First-principles data

When Ti2IrAl3 in P63/mmc is calculated with r2SCAN, the color coordinate L* is 79, the CIE a* is 0.00, the b* is 8 and the C*_ab is 8.
We ran r2SCAN on Ba2Pt3AuZn4 in P-4m2 and found that its color coordinate L* is 79, its CIE a* is 3, its b* is 4 and its C*_ab is 6.
We ran r2SCAN on PdSi2 in Cmce and found that its color coordinate L* is 75, its CIE a* is 2, its b* is -4 and its C*_ab is 4.
We ran r2SCAN on Co3P2 in P-4m2 and found that its color coordinate L* is 79, its CIE a* is -1, its b* is 5 and its C*_ab is 5.
We ran r2SCAN on Sr4RhCu3 in Pmm2 and found that its color coordinate L* is 76, its CIE a* is 0.00, its b* is 4 and its C*_ab is 4.
When Ca2MgGa3Al4 in P-4m2 is calculated with r2SCAN, the color coordinate L* is 81, the CIE a* is 1, the b* is -2 and the C*_ab is 2.
We ran r2SCAN on Sr3Ag2Sn3 in Cmcm and found that its color coordinate L* is 75, its CIE a* is -2, its b* is 0.00 and its C*_ab is 2.
When YMg2Pt2 in I4/mmm is calculated with r2SCAN, the color coordinate L* is 78, the CIE a* is 7, the b* is 5 and the C*_ab is 8.
When Ca2PtIn in Amm2 is calculated with r2SCAN, the color coordinate L* is 75, the CIE a* is -1, the b* is -2 and the C*_ab is 3.
We ran r2SCAN on La3Pt7B2 in R-3m and found that its color coordinate L* is 77, its CIE a* is 3, its b* is 7 and its C*_ab is 7.
When Bi3Ni18AsS16 in I4/mmm is calculated with r2SCAN, the color coordinate L* is 79, the CIE a* is 0.00, the b* is 9 and the C*_ab is 9.
We ran r2SCAN on Sc5Ir6Zn in Immm and found that its color coordinate L* is 77, its CIE a* is 3, its b* is 17 and its C*_ab is 17.